DFT results

Task: estimate the RPBE result for ScAlO3(11-20) surface (R3c) (7.6-Å-thick slab) (remark: doubtful: it includes the strain energy of another functional's geometry).
Answer: surface energy 1.11 J/m2